DFT results

hexagonal LiPSr [P-6m2], under biaxial strain of +2.4% in the (11-20) plane, other dimensions fixed by HSE → mean nearest-neighbour distance 2.752 Å, smallest first-neighbour distance of strontium 3.287 Å, maximum first-shell bond length around strontium 3.352 Å
Tl2ZnGeS4 [I-42m], on the lattice of Tl2CdGeS4 by r²SCAN → mean nearest-neighbour distance 2.536 Å, average distance from the Zn site to its 4 nearest neighbors 2.438 Å
orthorhombic cobalt digermanide (CoGe2) [Pnnm], at the lattice parameters of IrGe2 by r²SCAN → mean nearest-neighbour distance 2.355 Å, average distance from the Co site to its 6 nearest neighbors 2.355 Å
cubic tungsten carbide, at the lattice parameters of TiC by r²SCAN → mean nearest-neighbour distance 2.164 Å, average distance from the W site to its 6 nearest neighbors 2.164 Å